We ran r²SCAN molecular dynamics on the recoil ejection of C from the surface of clean (100) surface of TaC (outermost C atom with 5 C-Ta bonds to the surface, 9.255 eV recoil along the outward surface normal, 0.79 nm² cell, 0 K, single trajectory) and found that its restoring force on the carbon atom at t = 4.48 fs is 2.70 eV/Å, its restoring force on the carbon atom at t = 9.33 fs is 4.06 eV/Å, its restoring force on the carbon atom at t = 13.99 fs is 4.21 eV/Å, its restoring force on the carbon atom at t = 20.88 fs is 2.44 eV/Å, its restoring force on the carbon atom at t = 29.58 fs is 1.51 eV/Å and its restoring force on the carbon atom at t = 38.38 fs is 1.05 eV/Å.